[rMS-RPBEl] TaCrC (space group #156): density of states within about 0.2 eV of the Fermi level = 0.432 states/eV per atom, mean Fermi velocity = 3.944 10⁵ m/s
[DFT-HSE06] CoNiAg₄ (space group #123): density of states within about 0.2 eV of the Fermi level = 0.327 states/eV per atom, spin polarisation near the Fermi level = -24.80 %, largest spin moment on one atom = 2.454 μB
[DFT (LDA)] Mg₂PH (space group #166): density of states within about 0.2 eV of the Fermi level = 0.064 states/eV per atom, elastic constant C11 = 106.2 GPa, elastic constant C12 = 64.97 GPa, elastic constant C13 = 63.19 GPa, elastic constant C33 = 65.89 GPa, elastic constant C44 = 74.44 GPa
[AM05] B31 NiSi: density of states within about 0.2 eV of the Fermi level = 0.251 states/eV per atom
[LAK] TiFeNiAl (space group #216): density of states within about 0.2 eV of the Fermi level = 0.333 states/eV per atom, mean Fermi velocity = 3.902 10⁵ m/s, spin polarisation near the Fermi level = 96.28 %, largest spin moment on one atom = 1.262 μB
[N12] MgY₂Ag (space group #99): density of states within about 0.2 eV of the Fermi level = 1.314 states/eV per atom, mean Fermi velocity = 2.569 10⁵ m/s
[r2SCAN+SOC] RbLiHgF₆ (space group #149) (remark: doubtful: a missing or small moment may come from starting with too little spin, or none): density of states within about 0.2 eV of the Fermi level = 1.116 states/eV per atom
[DFT-r2SCAN] Y₂CuAu (space group #225): density of states within about 0.2 eV of the Fermi level = 0.539 states/eV per atom, mean Fermi velocity = 5.138 10⁵ m/s, Drude plasma energy (mean over directions) = 4.468 eV, resistivity times mean free path, ρλ (mean over directions) = 14.74 10⁻¹⁶ Ω m²
[DFT-HSE06] InGa4AsBi4 (space group R3m), on the lattice of InGa4AsSb4: density of states within about 0.2 eV of the Fermi level = 0.050 states/eV per atom
[DFT-r2SCAN] Ti4C2SbTe (space group P-6m2), on the lattice of Hf4C2SbTe (remark: doubtful: the average over energy may be far from the value at the Fermi level itself, and can even change the other way): density of states within about 0.2 eV of the Fermi level = 0.610 states/eV per atom
[optB88-vdW] BaAu₂In (space group #166): density of states within about 0.2 eV of the Fermi level = 0.607 states/eV per atom, mean Fermi velocity = 6.081 10⁵ m/s
[r2SCAN+rVV10] CaMg (space group #221): density of states within about 0.2 eV of the Fermi level = 0.812 states/eV per atom, mean Fermi velocity = 6.328 10⁵ m/s, Drude plasma energy (mean over directions) = 6.059 eV, resistivity times mean free path, ρλ (mean over directions) = 10.59 10⁻¹⁶ Ω m²
[MS2] VRu₂ (space group #71), -0.8% isotropic strain within the (100) plane: density of states within about 0.2 eV of the Fermi level = 1.290 states/eV per atom, mean Fermi velocity = 3.448 10⁵ m/s
[HISS+SOC] A15 Nb₃Ge (space group #223): density of states within about 0.2 eV of the Fermi level = 1.043 states/eV per atom
[vdW-DF2] SrIr2O6 (space group P-31m): density of states within about 0.2 eV of the Fermi level = 0.813 states/eV per atom, spin polarisation near the Fermi level = 20.20 %, largest spin moment on one atom = 0.392 μB
[HSE03] ordered Ba₀.₇₅Sr₀.₂₅ (space group #139): density of states within about 0.2 eV of the Fermi level = 1.394 states/eV per atom, mean Fermi velocity = 2.056 10⁵ m/s
[optB88-vdW+U] LaZnSn₂ (space group #129): density of states within about 0.2 eV of the Fermi level = 0.458 states/eV per atom
[vdW-DF3-opt1] LaRhGe (space group #129): density of states within about 0.2 eV of the Fermi level = 0.964 states/eV per atom
[mBEEF] YTi₂Ge₂ (space group #139): density of states within about 0.2 eV of the Fermi level = 0.871 states/eV per atom
[TASK] CuAgPb2N2O2 (space group Pm): density of states within about 0.2 eV of the Fermi level = 0.188 states/eV per atom
[DFT-PBEsol] GdNiO₃ (space group #167): density of states within about 0.2 eV of the Fermi level = 0.371 states/eV per atom, spin polarisation near the Fermi level = -16.84 %, largest spin moment on one atom = 6.784 μB, shear modulus (Hill average) = 70.46 GPa, Young's modulus (Hill average) = 189.4 GPa, elastic constant C11 = 305.8 GPa
[DFT-r2SCAN] L21 ScPd₂In: density of states within about 0.2 eV of the Fermi level = 0.469 states/eV per atom, mean Fermi velocity = 6.788 10⁵ m/s
[HSEsol] Y2AuPd (space group Fm-3m), on the lattice of Y2RhPd: density of states within about 0.2 eV of the Fermi level = 0.515 states/eV per atom, mean Fermi velocity = 7.256 10⁵ m/s
[DFT-HSE06] CrB-type WB: density of states within about 0.2 eV of the Fermi level = 0.315 states/eV per atom, mean Fermi velocity = 8.052 10⁵ m/s
[r2SCAN+D3(BJ)] LiAgCu (space group #156), using the PdAgCu cell parameters: density of states within about 0.2 eV of the Fermi level = 0.272 states/eV per atom, mean Fermi velocity = 10.81 10⁵ m/s, Drude plasma energy (mean over directions) = 7.798 eV, Drude plasma energy (in the basal plane) = 8.637 eV, Drude plasma energy (along c) = 5.762 eV, resistivity times mean free path, ρλ (mean over directions) = 9.008 10⁻¹⁶ Ω m²
[DFT-r2SCAN] TiV₂Cr (space group #123): density of states within about 0.2 eV of the Fermi level = 1.490 states/eV per atom, mean Fermi velocity = 2.931 10⁵ m/s
[vdW-DF-C09] ordered Mn₂Ga₀.₅Al₀.₅ (space group #65), -3.6% isotropic strain within the (001) plane: density of states within about 0.2 eV of the Fermi level = 0.948 states/eV per atom
[r2SCAN-L] BaYCa₂Pt (space group #123) (remark: doubtful): density of states within about 0.2 eV of the Fermi level = 0.884 states/eV per atom
[DFT (LDA)] ordered Si₀.₇₅Sn₀.₂₅ (space group #139): density of states within about 0.2 eV of the Fermi level = 0.511 states/eV per atom, mean Fermi velocity = 13.35 10⁵ m/s
[mBEEF] NbCoNiAl (space group #216), pressure: 1.5 GPa: density of states within about 0.2 eV of the Fermi level = 0.638 states/eV per atom, mean Fermi velocity = 3.098 10⁵ m/s, spin polarisation near the Fermi level = -49.28 %, largest spin moment on one atom = 1.455 μB
[DFT-HSE06] V₂CuCS₂ (space group #156): density of states within about 0.2 eV of the Fermi level = 0.275 states/eV per atom
[SCAN] ScCuSi (space group #189): density of states within about 0.2 eV of the Fermi level = 0.173 states/eV per atom